Calculated properties

With PBEsol on HSE06 geometries, we obtain for a complex of oxygen incorporated on the carbon sublattice and a carbon vacancy defect in 4H-SiC (4H polytype, charge -1, spin 1/2, on the hexagonal site of C and the quasi-cubic site of C, about Cs symmetry, nucleus: C with 4 Si at 1.88 to 1.97 Å, 4.01 Å from the atom with the most spin, mean of 2 alike) an isotropic ¹³C hyperfine coupling a of 31.7 MHz, an axial ¹³C hyperfine coupling b (A∥ = a + 2b) of 2.18 MHz and a net spin on the atom (in its Voronoi cell) of 0.033 electrons.
Calculations on a complex of carbon incorporated on the silicon sublattice and magnesium incorporated on the silicon sublattice in α-quartz SiO₂ (P3₂21, No. 154) (charge -1, spin 1/2, about C1 symmetry, nucleus: C with 3 O at 1.21 to 1.32 Å, part of the defect, 2.55 Å from the atom with the most spin) with PBEsol on HSE06 geometries yield an isotropic ¹³C hyperfine coupling a of -0.23 MHz, an axial ¹³C hyperfine coupling b (A∥ = a + 2b) of 0.77 MHz and a net spin on the atom (in its Voronoi cell) of -0.001 electrons.
Calculations on a substitutional chlorine impurity in diamond (C) (charge -2, spin 1/2, about Cs symmetry, nucleus: C with 4 C at 1.53 to 1.54 Å, 3.73 Å from the atom with the most spin, mean of 2 alike) with r2SCAN on HSE06 geometries (remark: in a test radical the isotropic part was over 25% off the all-electron value) yield an isotropic ¹³C hyperfine coupling a of 18.8 MHz and an axial ¹³C hyperfine coupling b (A∥ = a + 2b) of 1.17 MHz.
With DFT-HSE06, we obtain for a complex of boron incorporated on the silicon sublattice and carbon incorporated on the silicon sublattice in beta-Si₃N₄ (charge +1, spin 1, about Cs symmetry, nucleus: C with 3 N at 1.37 to 1.39 Å, part of the defect, 2.85 Å from the atom with the most spin) an isotropic ¹³C hyperfine coupling a of 0.53 MHz, an axial ¹³C hyperfine coupling b (A∥ = a + 2b) of 0.65 MHz, a net spin on the atom (in its Voronoi cell) of 0.003 electrons and a net p spin on the atom (in its PAW sphere) of -0.001 electrons.